crystal; symmetry; method; mean density of states in a window of roughly ±0.2 eV centred on E_F [states/eV per atom]; average Fermi velocity [10⁵ m/s]; Voigt–Reuss–Hill shear modulus [GPa]; Young's modulus (Voigt–Reuss–Hill average) [GPa]; elastic stiffness coefficient c11 [GPa]; elastic stiffness coefficient c12 [GPa]
AuTa; P4/mmm, tetragonal; r²SCAN; 0.594; 6.810; 80.97; 215.4; 319.6; 140.9